formula	system	theory	remark	out-of-plane IR intensity per cell [km/mol]
α-cristobalite SiO2(101) with 4.9 NH2 per nm²	band of the scissor of NH2 bonded to Si (7 modes per cell) at the reacting site before the step N-H* + HfCl4 → N-HfCl3* + HCl, 1.6 nm² cell	r²SCAN+rVV10	not checked against measurements; one of several forms of this termination	170